Computed values

## a-InGaZnO₄ at a low density of 5.53 g/cm³, Ga atom (bonded to 4 O; 3.50 Å from the defect) at an O vacancy holding one H (charge +1; as H on metal; the missing O was bonded to 1 In, 1 Ga and 1 Zn; nearest metals Ga at 1.7 Å, Zn at 2.0 Å, In at 2.3 Å, Ga at 2.8 Å and Ga at 3.3 Å)
r²SCAN results
remark: such values missed their lab check; a learned potential made the glass; includes a lasting rearrangement of the glass
quadrupole coupling C_Q of ⁷¹Ga: -15.1 MHz
field-gradient asymmetry η: 0.40

## a-In-Zn-O (cation ratio In:Zn = 1:3), Zn atom (bonded to 4 O at 1.92 to 2.01 Å), defect-free, melt-quenched sample 3
r2SCAN with semicore states results
remark: such values missed their lab check; a learned potential made the glass; the sign means little, as η is near 1
quadrupole coupling C_Q of ⁶⁷Zn: 13.5 MHz

## reaction Mo(CH2CHCH2)(Cp)* → Mo(CH2CHCH2)* + (Cp)* on Mo(111)
r2SCAN+rVV10//rev-vdW-DF2 results
remark: the same calculation in rev-vdW-DF2 missed its lab check; DFT didn't follow the whole path
activation barrier from the adsorbed reactant: 1.05 eV

## θ-CuAl2 (I4/mcm), Mg on Al's site
PBEsol results
remark: not checked against measurements
relaxation volume: 3.7 Å³
slope of the formation energy with tensile biaxial strain in the (001) plane: -47 meV/%
slope of the formation energy with tensile strain under uniaxial stress along [100]: -15 meV/%

## the aqueous cleavage of the Si-O bond of SiF3-OSi(OH)3 (a cluster model of SiO2) by OH⁻ with N(CH3)4⁺, 3 further explicit waters, etchant at 1 mol/L, its parts already together, associative path
PBE0-D3(BJ)/SMD//B3LYP-D4 results
remark: this method missed its lab check; the vibrations don't confirm a saddle
Gibbs energy of the fourth transition state relative to the separated reactants (Si-O breaks, 25 °C): -30.7 kJ/mol

## cleavage of the Si–C bond in Si(OH)₃-CH₃, a molecular model of low-k organosilicate glass, by aqueous H₃PO₄, 3 additional explicit water molecules, 1 M etchant, dissociative pathway
ωB97M-V/SMD//B3LYP-D4 results
remark: this method missed its lab check
Gibbs energy barrier at 25 °C (largest rise from the reactants or any minimum reached first): 173.2 kJ/mol
log10 of the Eyring rate per bond in s⁻¹ (25 °C, 1 mol/L of etchant): -17.6
log10 of the second-order Eyring rate constant per bond in L mol⁻¹ s⁻¹ (25 °C, dilute limit): -17.6

## gas-phase dissociative electron attachment e⁻ + InMe(AsH3) → In(AsH3)⁻ + CH3
CCSD(T)//ωB97X-D3(BJ) results
remark: not checked against measurements
thermochemical threshold energy at 0 K: 1.88 eV

## cyclo[C(CH2CH3)(SiH3)CHCHCHCH] adsorbed on Ni/Si-terminated NiSi(010) (axes b < a < c)
rev-vdW-DF2 results
shortest bond from adsorbate Si to surface Ni: 2.30 Å
shortest bond from adsorbate H to surface Ni: 1.58 Å
shortest bond from adsorbate C to surface Si: 1.93 Å
shortest bond from adsorbate C to surface Ni: 2.14 Å
longest C-C bond length within the adsorbate: 1.56 Å
C-Si bond length within the adsorbate: 1.92 Å

## CH₃CH₂CH₂CH₂(ads) → CH₃CH₂CH₂CH(ads) + H(ads) on TiN(100) with mixed N/Ti termination
r2SCAN+rVV10//rev-vdW-DF2 results
remark: not checked against measurements
reaction energy (each species adsorbed separately): 1.41 eV

## H interstitial near the amorphous HfO₂/amorphous SiO₂ interface, 2.5 Å inside a-SiO₂ from interface 2, coordinated by 1 O (q = +1) or 1 Si (q = -1)
HSE06 results
remark: one site in one model
net spin moment (charge state -1): 0.00 μB
length of the H atom's shortest bond, to Si (charge state -1): 1.455 Å
intrinsic atomic orbital (IAO) charge of the H atom (charge state -1): -0.18 e

## the gas-phase silylation Ir(acac)(CO)2 + SiHCl3 → Ir(SiCl3)(CO)2 + Hacac, Hacac: acetylacetone (enol), acac: acetylacetonate
transition-state theory with Eckart tunneling on ωB97M-V//ωB97X-D3(BJ) results
remark: not checked against measurements
log10 of the rate constant in cm³ molecule⁻¹ s⁻¹ (100 °C, high-pressure limit): -25.5
log10 of the rate constant in cm³ molecule⁻¹ s⁻¹ (200 °C, high-pressure limit): -23.2
log10 of the rate constant in cm³ molecule⁻¹ s⁻¹ (300 °C, high-pressure limit): -21.7
log10 of the rate constant in cm³ molecule⁻¹ s⁻¹ (400 °C, high-pressure limit): -20.6

## glassy AlN, reaction Al-N + NH3 → Al-NH2 + H-N of one molecule with one Al-N bond, at one 1.86 Å bond picked for a low product, with the attacked Al bonded to 4 N, and the leaving N to 4 Al at angles of 94°, 101° and 139° to the bond
PBE0-D3(BJ) on r2SCAN+rVV10 geometries results
remark: a learned potential made the glass
theoretical gap of the cell at Γ (before the molecule comes): 4.45 eV
theoretical gap of the cell at Γ (with the molecule beside it, before it reacts): 4.76 eV

## (0001)-oriented 4H-SiC whose topmost Si atoms each carry one OH, reaction O-H* + SiMe3(NMe2) → O-SiMe3* + HNMe2 (SiMe3(NMe2) = (dimethylamino)trimethylsilane), in-plane cell area 0.98 nm², pressure of the gas 10 Pa
transition-state theory on HSE06-D3(BJ)//r2SCAN+rVV10 results
remark: r2SCAN+rVV10 missed its lab check on sticking probabilities; a higher saddle may lie on the way; on the hexagonally stacked one of this polytype's two terraces
Arrhenius activation energy of the reaction from the adsorbed state (250 °C): 1.74 eV
log10 of the rate constant of the reaction from the adsorbed state in s⁻¹ (250 °C): -8.1
log10 of the reverse rate constant in s⁻¹ (250 °C): -8.9
log10 of the reaction probability per collision (250 °C): -20.9

## amorphous SiO2 with 4.1 OH per nm², (benzene)(1,3-cyclohexadiene)ruthenium adsorbed on a full inhibitor layer of bis(dimethylamino)dimethylsilane (bound by SiMe2(NMe2)2 + H* → SiC4H12N* + C2H7N; 2.1 per nm²), less one molecule per cell,, 1.45 nm² cell
transition-state theory on rev-vdW-DF2//r2SCAN+rVV10 results
remark: not checked against measurements; one patch of a glass that a learned potential made; the reference layer relaxed to a lower form; the slab has a lower form; with estimated vibrations
Arrhenius activation energy of molecular desorption (250 °C): 0.61 eV
log10 of the rate constant of molecular desorption in s⁻¹ (150 °C): 10.7
log10 of the rate constant of molecular desorption in s⁻¹ (250 °C): 12.1
log10 of the rate constant of molecular desorption in s⁻¹ (350 °C): 13.0

## In-Ga-Zn oxide (amorphous, 10:1:1 metal atomic ratio), O atom (bonded to 3 In at 2.08 to 2.11 Å), defect-free, melt-quenched sample 4
HSE06 on r2SCAN geometries results
remark: such values missed their lab check; a learned potential made the glass
quadrupole coupling C_Q of ¹⁷O: 5.08 MHz

## β-silicon nitride (P6₃/m), iron at an interstitial site (Feᵢ), total magnetization (μB): 3 for q = +1, 2 for q = 0
DD-r2SCAN results
transition level above valence band (+1/0): 5.52 eV
transition level below conduction band (+1/0): 1.44 eV

## silicon (Si), pair made of nickel at an interstitial site and a substitutional sulfur dopant (Niᵢ–S_Si), overall spin moment 0 μB when the defect charge is 0, 1 μB when it is -1, metastable arrangement when it is 0
DD-r2SCAN + one-dimensional multiphonon theory with HSE06 coupling results
remark: it has rearranged away from the named sites; from an extrapolated curve; other routes probably dominate; such values missed their lab check badly, and real capture can be far faster
direct multiphonon capture cross-section at 300 K (electron capture at charge 0): 6.8e-19 cm²

## indium(III) phosphide (InP), tungsten at an interstitial site (Wᵢ)
HSE06 results
remark: a lower state may be missing; this method missed its lab check on levels
zero phonon line (hole capture at charge +1): 0.88 eV
relaxation energy (hole capture at charge +1): 0.50 eV
mean phonon energy (hole capture at charge +1): 20 meV
lower bound on the Huang Rhys factor (hole capture at charge +1): 25.3
classical barrier to nonradiative capture (hole capture at charge +1): 0.07 eV

## PH₃(ads) on Co(0001)
RPBE//rev-vdW-DF2 results
remark: the same calculation in rev-vdW-DF2 missed its lab check on binding energies; some starts fell apart, so it may be short-lived
harmonic free energy of adsorption at 10 Pa (200 °C): 0.38 eV
harmonic free energy of adsorption at 10 Pa (300 °C): 0.60 eV
harmonic free energy of adsorption at 10 Pa (400 °C): 0.82 eV

## gaseous InMe2(NEtMe), name: (ethylmethylamido)dimethylindium
ωB97M-V//ωB97X-D3(BJ) results
remark: not checked against measurements
vertical ionization energy: 7.40 eV
adiabatic ionization energy: 6.87 eV
adiabatic electron affinity: 0.32 eV
anion vertical detachment energy: 1.12 eV

## amorphous HfAl2O5, one He atom, at one cell's bottleneck, in a ring of 2 Al, 2 Hf and 4 O atoms, centred 1.59 Å from the nearest atom of the undisturbed glass, closest contact He to O 1.99 Å
PBE0-D3(BJ) on r2SCAN+rVV10 geometries results
remark: not checked against measurements; a learned potential made the glass
barrier to permeation (highest point of the easiest path through the glass, relative to the free gas): 1.69 eV
barrier to diffusion (highest point of the easiest path through the glass, relative to the lowest site): 1.43 eV

## aqueous cleavage of the Ga-O bond of Ga(OH)2(H2O)-OZn(OH)(H2O)2 (a cluster model of an oxide of In, Ga, Zn or Sn, such as IGZO or ITO) by HF with H3O⁺, 3 extra explicit H2O, [preassociated etchant] = 1 M, via initial coordination of the entering group to the metal
ωB97M-V/SMD//B3LYP-D4 results
remark: this method missed its lab check; the metal has fewer neighbors than in many solids, so may react far more easily than its film; the metal may hold too few waters; ωB97M-V's barriers on metals are below measured ones; forms with a further bridge, which can be much lower, were left out
Gibbs energy barrier at 25 °C (largest rise from the reactants or any minimum reached first): 68.6 kJ/mol
log10 of the Eyring rate per bond in s⁻¹ (25 °C, 1 mol/L of preassociated etchant): 0.8

## the reaction CoH(PF3)4(g) + SiCl4(g) + 3/2 H2(g) → CoSi(s) + 4 PF3(g) + 4 HCl(g)
rev-vdW-DF2 results
remark: this method missed its lab check, putting depositions too far uphill
electronic reaction energy: 3.85 eV
reaction free energy with each gas at 1 bar (200 °C): 0.16 eV
reaction free energy with each gas at 1 bar (300 °C): -0.55 eV
reaction free energy with each gas at 1 bar (400 °C): -1.25 eV

## Re (P63/mmc), interstitial H, most stable site, H next to 6 Re, H taken from H2 gas
PBEsol on rescaled r2SCAN geometries results
solution energy (without zero-point energy): -0.05 eV
solution energy (with zero-point energy from r2SCAN): -0.01 eV

## freestanding ZrO₂ membrane with (111) faces and 10 cation layers, derived from the polar oIII polymorph (Pca2_1), uncapped clean surfaces, c-axis polar
r2SCAN+rVV10 results
remark: not checked against measurements
spacing between cation layers 1 and 2 (counted from the polarization's positive face): 2.950 Å
spacing between cation layers 2 and 3 (counted from the polarization's positive face): 2.990 Å
spacing between cation layers 3 and 4 (counted from the polarization's positive face): 2.987 Å
spacing between cation layers 4 and 5 (counted from the polarization's positive face): 2.988 Å
spacing between cation layers 5 and 6 (counted from the polarization's positive face): 2.988 Å
spacing between cation layers 6 and 7 (counted from the polarization's positive face): 2.989 Å

## gas-phase dissociative ionization e⁻ + Mg(iPr-amd) → Mg + iPr-amd⁺ (rearranged) + 2 e⁻, iPr-amd: N,N'-diisopropylacetamidinato
ωB97M-V//ωB97X-D3(BJ) results
remark: not checked against measurements
thermochemical threshold energy at 0 K: 7.79 eV

## Si₀.₅Ge₀.₅(100)-(2×1) with one F per dimer atom, etch step F2(g) → F (on a further Si) + F (on its neighbour Ge and a further Si), with the surface's Ge-Si parted (the first reaction of F2 near the Ge-Ge back bond of (*Ge)GeF3; once the site has reacted with 2 F2), 1.22 nm^2 surface supercell
r2SCAN+rVV10 results
remark: this method missed its lab check on barriers; another bond may react more easily; one random arrangement of the alloy; the saddle may be that of another motion
activation barrier (from the adsorbed state): 0.05 eV
transition-state energy (relative to the separated reactants): -0.16 eV
reverse barrier: 5.72 eV
overall barrier (largest rise from any state to a later one): 0.05 eV

## intermediate of the gas-phase silylation Ir(CH2CHCHCH2)Cp + SiH4 → Ir(CH2CHCHCH2)(SiH3) + CpH, singlet, with only the breaking Ir–C and forming Ir–Si bonds present among the reacting bonds
PBE0-D3(BJ)//ωB97X-D3(BJ) results
remark: not checked against measurements
enthalpy at 298 K relative to the separated reactants: -61.7 kJ/mol

## near-interfacial H_i defect in the SiO₂-on-Si(001) structure (model #2), 0.1 Å on the Si side of interface 2, coordinated by 2 Si at charge +1 and by 1 Si at charge -1
TASK results
remark: one site in one model; the same calculation in HSE06 missed its lab check
effective correlation energy U (charge 0): 0.67 eV

## Y on the Hf sublattice paired with a missing O atom at the 180° ferroelectric domain wall on (100) in polar orthorhombic (Pca2₁) Hf₀.₅Zr₀.₅O₂, with the tetragonal pattern reversed and the polar layers in register, cations ordered in planes that alternate along c, charge +1, defect at (0, 0, 0) and (-0.25, -0.25, -0.25) of the non-polar parent's cell, 3-fold O site, one defect per 51 Å² of wall, wall moving with oxygen crossing the cation plane
r2SCAN on r2SCAN+rVV10 geometries results
remark: not checked against measurements
barrier for the same area of wall without the defect: 0.105 eV

## [Sb(OH)₄]- (solvent: water), seesaw geometry, singlet state
ωB97M-V/SMD//B3LYP-D4 with no outer waters results
HOMO energy: -8.727 eV
LUMO energy (may be a diffuse state): 1.057 eV
continuum solvation energy: -292.5 kJ/mol
dipole moment (about the center of mass): 5.67 D

## gaseous Al(hfac), name: (hexafluoroacetylacetonato)aluminium
ωB97M-V without VV10//ωB97X-D3(BJ) results
dipole moment: 1.62 D